{"compound": "Ni3Si/GaN(000-1)", "method": "DFT (r2SCAN)", "interfacial energy γ [J/m^2]": 1.70}
{"compound": "Pt2Si/Si(001), with Te segregation", "method": "DFT (r2SCAN)", "interfacial energy γ [J/m^2]": 0.74}
{"compound": "ScNi2/CdTe(001)", "method": "DFT (r2SCAN)", "interfacial energy γ [J/m^2]": 0.34}
{"compound": "Os/ZnO(0001)", "method": "DFT (r2SCAN)", "interfacial energy γ [J/m^2]": 3.05}